CdHgZn3S3Te2 (space group Cm) by mBEEF (remark: doubtful: it includes the strain energy of another functional's geometry) -> mixing energy relative to Cd2Zn3S3Te2 and Hg2Zn3S3Te2 in the Cm structure 0.564 meV/atom